First-principles data

[r²SCAN+rVV10] H/Si(110) (1 H on each first-layer Si), reaction Si-H* + PH2(tBu) → Si-PH(tBu)* + H2 (PH2(tBu) = (tert-butyl)phosphine), 1.25 nm² periodic slab model: H-H separation at the saddle point (bond formed in the reaction) = 1.14 Å, d_TS(P–Si) of the bond formed in the reaction = 2.38 Å, d_TS(Si–H) of the bond cleaved in the reaction = 1.80 Å, d_TS(P–H) of the bond cleaved in the reaction = 1.57 Å, lower bound on the saddle-point imaginary frequency = 1235 cm-1